Calculated properties

Crystal; System; Theory; Remark; Conduction band offset (CBM of Si0.25Ge0.75 less that of Ge) [eV]
stack of pseudomorphic Ge on Si0.25Ge0.75(001); IF1; r²SCAN; not checked against measurements; -0.07